First-principles data

Calculations on Li<sub>2</sub>VF<sub>6</sub> in No. 136 with r2SCAN yield a calculated density of 3.19 g/cc, a ΔE vs. competing phases of -37 meV/atom and a cohesive energy per atom of 4.65 eV/atom.